{"formula": "a-SiOCN (11 at.% H, Si40O40N18C10H14 supercell)", "case": "reaction Si-O + H2O → Si-OH + H-O of one molecule with one Si-O bond, at one 1.63 Å bond picked as typical, with the attacked Si bonded to 2 O, 1 N and 1 C, and the leaving O to 2 Si at an angle of 126° to the bond, at the transition state", "xc": "r²SCAN+rVV10", "remark": "the glass is a bond-switching model; the attacked bond doesn't fully break", "imaginary wavenumber with the rest of the glass held still [cm-1]": 1046, "distance from the attacked Si to the leaving O [Å]": 1.84, "distance from the attacked Si to the molecule's O [Å]": 1.80, "distance from the molecule's O to the transferred H [Å]": 1.20, "distance from the leaving O to the transferred H [Å]": 1.24}
{"formula": "polar orthorhombic (Pca21) Hf0.5Zr0.5O2 with Gd on 6.25% of the cation sites and compensating vacancies on 1.56% of the O sites", "case": "(001) film at -1% biaxial strain, one quasi-random Hf15Zr15Gd2O63 cell, uniform polarization reversal through the tetragonal structure", "xc": "r²SCAN+rVV10", "remark": "4f levels left out", "volume per cation site (at the transition state) [Å³]": 33.49, "calculated band gap (at the transition state) [eV]": 4.10}
{"formula": "gaseous Ti(C11H13N3)(NMe2)2 (C11H13N3 has SMILES CN(Cc1ccc[n-]1)Cc1ccc[n-]1)", "case": "from the crystal with space group P212121, 4 formula units per primitive cell", "xc": "rev-vdW-DF2", "dipole moment [D]": 3.34, "mean Ti-N bond length [Å]": 2.041}
{"formula": "thermal ALD of Mo on Mo(110) from MoCl4, then CH3CH2OH", "case": "doses: 10 Pa for 2 s then 100 Pa for 10 s, with 5 s purges", "xc": "a mean-field microkinetic model on RPBE//rev-vdW-DF2 (worse than guessing on published processes)", "remark": "this model missed its lab check; no growth of Mo; that may be false, as this functional puts deposition too far uphill", "net Mo growth per cycle (100 °C) [atoms/nm²]": 0.00, "net Mo growth per cycle (200 °C) [atoms/nm²]": 0.00, "net Mo growth per cycle (300 °C) [atoms/nm²]": -0.030}
{"formula": "bare Ru(0001) surface", "case": "C atom (in C5H7O2; bonded to O and 2 C, and to Ru of the surface) of the adsorbed product of the step Cu(acac)2 → Cu(acac)* + acac*, coverage 0.99 per nm²", "xc": "r²SCAN on r²SCAN+rVV10 geometries", "remark": "the product may have lower forms", "Bader charge of C (ground state) [e]": 0.67, "Bader charge of C (with the core hole, counting its charge) [e]": -0.47, "adsorbate's gain of Bader electrons with the core hole (which overstates the charge transfer)": 0.95}
{"formula": "Ta(NMe2)5 adsorbed on hydroxylated monoclinic ZrO2(-111), with 4.5 bridging OH per nm²", "case": "coverage 0.75 per nm², intact", "xc": "r²SCAN+rVV10", "remark": "at best metastable, as a reacted form is lower in r2SCAN+rVV10; a bond of the surface opens", "deformation energy of the surface [eV]": 0.71, "deformation energy of the adsorbate [eV]": 0.79, "interaction energy of the deformed adsorbate and surface [eV]": -2.97, "nonlocal dispersion term of the adsorption energy [eV]": -0.88}
{"formula": "otherwise H-saturated Si(110)", "case": "reaction Br* + H* → HBr(g) (recombinative desorption) at two bonded surface atoms (Ge-Br and Ge-H), 1.25 nm² cell", "xc": "transition-state theory on rev-vdW-DF2//r²SCAN+rVV10", "remark": "r2SCAN+rVV10 missed its lab check on barriers; the products lie above the transition state", "log10 of the rate constant of crossing the barrier in s⁻¹ (400 °C)": 0.4, "log10 of the rate constant of crossing the barrier in s⁻¹ (600 °C)": 3.3, "log10 of the rate constant of crossing the barrier in s⁻¹ (800 °C)": 5.2, "log10 of the rate constant of crossing the barrier in s⁻¹ (1000 °C)": 6.5}
{"formula": "amorphous Al3O3N", "case": "reaction Al-O + H2O → Al-OH + H-O of one molecule with one Al-O bond, lowest found in a search over such bonds", "xc": "PBE0-D3(BJ) on r²SCAN+rVV10 geometries", "remark": "the same calculation in r2SCAN+rVV10 missed its lab check on reaction energies; a learned potential made the glass; the search is unsure in glasses with a metal", "reaction energy (from the free gas and the empty glass, negative if favourable) [eV]": -1.05}
{"formula": "(111) surface of germanium with every outermost atom terminated by a single hydrogen atom", "case": "etch step (*Ge)SiHF2 + HCl(g) → *GeH + SiHClF2(g) (HCl breaking the last Si-Ge back bond), 1.25 nm² cell", "xc": "rev-vdW-DF2//r²SCAN+rVV10", "remark": "not checked against measurements", "adsorption energy before reaction (negative if bound) [eV]": -0.19, "reaction energy (from the separated reactants to the separated products) [eV]": -0.62, "reaction energy (from the separated reactants to the adsorbed products, before desorption) [eV]": -0.80, "desorption energy of the gaseous product [eV]": 0.18}
{"formula": "bare a-Al2O3", "case": "surface O atom (bonded to 3 Al; 1.3 Å below the surface's top heavy atom; one of 8 alike)", "xc": "PBEsol ΔSCF on r²SCAN+rVV10 geometries", "remark": "one small patch, and a learned potential made the glass", "core-level O 1s binding energy (from the vacuum level, calibrated to one measured line) [eV]": 537.56, "core-level O 1s binding-energy shift (relative to the substrate's own line) [eV]": 0.67}
{"formula": "N in place of one W atom 2.2 Å below the W(110) surface", "case": "N relaxes off the site", "xc": "rev-vdW-DF2", "remark": "this method missed its lab check on pure metals", "substitution energy (N taken from gaseous NH3 minus 3/2 H2, W returned to solid W) [eV]": 2.51, "segregation energy (from the like site 4.4 Å deep, negative if this site is favored) [eV]": -0.31}
{"formula": "MoOBr3* on the Mo/N-terminated β-Mo2N(001) surface", "xc": "optB88-vdW//rev-vdW-DF2", "remark": "the same calculation in rev-vdW-DF2 missed its lab check", "adsorption energy (negative if bound) [eV]": -5.65, "formation energy (against Mo(s), HBr(g), H2O(g) and H2(g)) [eV]": -6.68}
{"formula": "free-standing (100) slab of tetragonal (P42/nmc) Hf0.5Zr0.5O2 with 8 cation layers", "case": "indexed on a 3.6 × 3.6 × 5.2 Å cell, Hf and Zr in alternate planes, with 5 H2O taken up on each face per 37 Å² cell", "xc": "r²SCAN on r²SCAN+rVV10 geometries", "remark": "the same calculation in r2SCAN+rVV10 missed its lab check; rough, as the bare film leaves this phase", "energy change from the bare film (per H2O taken up, negative if favorable) [eV]": -0.972}
{"formula": "InGaZnO4", "sg": "P2/m", "case": "nitrogen-nitrogen pair (NO–NO), Ga and Zn ordered in rows, charge +3, C1 symmetry", "xc": "DFT-r2SCAN", "remark": "further local modes may be missing", "bond length N-N (at the defect) [Å]": 1.175, "net spin moment [μB]": 1}
{"formula": "F dopant at the O site of amorphous Ga-Zn-O with cation ratio Ga:Zn = 1:5", "case": "mean over sites, Fermi level at the conduction band minimum, against ½F2 and ½O2", "xc": "DFT-HSE06", "remark": "a learned potential made the glass; not checked against measurements; some of its traps are shallow in r2SCAN, and may ionise in a larger cell", "formation energy (charge -1) [eV]": 0.23}
{"formula": "bare (110) face of RuAl", "case": "C atom (bonded to H, N and C, and to Al and Ru of the surface) of intact adsorbed pyridine, coverage 1.00 per nm²", "xc": "r²SCAN ΔSCF on r²SCAN+rVV10 geometries", "remark": "its lab check passed, but had no case like this", "core-level C 1s binding energy (from the Fermi level, calibrated to one measured line) [eV]": 284.98}
{"formula": "amorphous HfO2 with 6.7 OH per nm²", "case": "surface Hf atom (bonded to 7 O, and to F of the adsorbate; 4.4 Å below the adsorbate-free surface's top heavy atom; one of 2 alike) beside reacted ClF3 (split into ClF (with no bond to the surface) and 2 × F (on Hf)), coverage 0.84 per nm²", "xc": "r²SCAN on r²SCAN+rVV10 geometries", "remark": "one small patch, and a learned potential made the glass; other products may be lower", "Bader charge of Hf (ground state) [e]": 2.62, "Bader charge of Hf (with the core hole, counting its charge) [e]": 2.77, "range of the initial-state Hf 4f7/2 shifts over the like atoms (highest less lowest) [eV]": 0.08}
{"formula": "amorphous In-Ga-Zn oxide (In:Ga:Zn = 2:1:2)", "case": "O atom (of a hydroxyl; neighbours In at 2.16 Å (which has 6 O), In at 2.31 Å (6 O); H at 0.969 Å; 0.97 Å from the defect) at interstitial H (charge +1; as a hydroxyl; nearest metals In at 2.6 Å, In at 2.7 Å, Zn at 2.7 Å, Zn at 2.8 Å and Zn at 3.0 Å)", "xc": "r²SCAN ΔSCF", "remark": "a learned potential made the glass; without the cell's charged background, about 0.2 eV higher per unit of positive charge", "core-level O 1s binding-energy shift (relative to its element's mean in the defect-free film) [eV]": 1.28}
{"formula": "LaSi2", "sg": "I4_1/amd", "case": "stoichiometric crystal", "xc": "r²SCAN + transition-state theory with r²SCAN vibrations", "remark": "this method missed its lab check on diffusion in compounds; leaves out a mechanism that could be faster; a lower path may exist", "Arrhenius activation energy at 300 °C of the net-transport (not tracer) diffusivity of La (along c) [eV]": 3.35, "log10 of the net-transport (not tracer) diffusivity of La in cm²/s at 100 °C (along c)": -45.7, "log10 of the net-transport (not tracer) diffusivity of La in cm²/s at 300 °C (along c)": -29.9, "log10 of the net-transport (not tracer) diffusivity of La in cm²/s at 400 °C (along c)": -25.5, "prefactor of the net-transport (not tracer) diffusivity of La (along c) [cm²/s]": 0.4, "activation volume of the net-transport (not tracer) diffusivity of La (along c) [atomic volumes]": 1.87}
{"formula": "an adlayer of N(CH3)2 on Si-terminated ZrSi2(021) (axes c < a < b)", "case": "0.92 nm² cell", "xc": "rev-vdW-DF2", "work function (1.1 per nm²) [eV]": 4.26, "mean Bader charge per adsorbate (1.1 per nm²) [e]": -0.77, "work function (2.2 per nm²) [eV]": 3.77, "mean Bader charge per adsorbate (2.2 per nm²) [e]": -0.77, "work function (3.3 per nm²) [eV]": 3.54, "mean Bader charge per adsorbate (3.3 per nm²) [e]": -0.76}
{"formula": "CaTiO3 perovskite", "case": "stress-free, space group Pnma, pseudocubic axes a ≤ b ≤ c, single domain at 0 K and fixed strain", "xc": "DFT-PBEsol", "remark": "the same calculation in r2SCAN+rVV10 missed its lab check; a very soft mode makes the permittivity uncertain along one axis; functionals disagree over twofold along one direction; the soft mode is very sensitive to the pseudopotentials; its symmetry isn't settled; r2SCAN+rVV10 overestimates undoped CaTiO3's permittivity", "lowest principal static permittivity": 495, "middle principal static permittivity": 770, "lower bound on the highest principal static permittivity": 2500}
{"formula": "amorphous GaZnO_x (Ga/Zn = 1/2)", "case": "Zn atom (bonded to 4 O at 1.92 to 2.12 Å), defect-free, quenched sample 1", "xc": "LAK on r²SCAN geometries", "remark": "such values missed their lab check; a learned potential made the glass", "quadrupole coupling C_Q of ⁶⁷Zn [MHz]": -20.2}
{"formula": "dissociative electron ionisation of an isolated BiCl2 molecule into BiCl⁺, atomic chlorine and 2 outgoing electrons", "xc": "CCSD(T)//ωB97X-D3(BJ)", "remark": "not checked against measurements", "thermochemical threshold energy at 0 K [eV]": 10.82}
{"formula": "Pt3Sb2", "sg": "Ibam", "case": "r2SCAN structure, axes c < a < b", "xc": "DFT-PBEsol", "ballistic conductance per area (across the (111) plane) [×10¹⁵ S/m²]": 0.325}